DFT results

With r²SCAN+D3(BJ), we obtain for Nb2Ru3Ti (space group P-3m1) a volume per atom of 15.1 Å³ per atom.
Calculations on Hf2S3Se3Zr (space group R3) with r²SCAN+D3(BJ) yield a volume per atom of 23.8 Å³ per atom.
Calculations on Zr4H3F (space group I-42m) with SevenNet-0 (machine-learned potential) yield a volume per atom of 13.7 Å³ per atom.
Calculations on Se5Zr (space group Cmcm) with rVV10 yield a volume per atom of 27.1 Å³ per atom.